Computed values

1. strontium nitride hydride (Sr2NH) (R-3m, rhombohedral): DD-r²SCANH with spin-orbit coupling E_g^dir − E_g (DD-r2SCANH) 0.00 eV
2. delafossite copper gallium oxide (R-3m, rhombohedral): DD-r²SCANH with spin-orbit coupling E_g^dir − E_g (DD-r2SCANH) 1.30 eV
3. alpha-lead monoxide: DD-r²SCANH with spin-orbit coupling E_g^dir − E_g (DD-r2SCANH) 1.22 eV
4. delafossite YCuO2 (R-3m, rhombohedral): DD-r²SCANH with spin-orbit coupling E_g^dir − E_g (DD-r2SCANH) 0.09 eV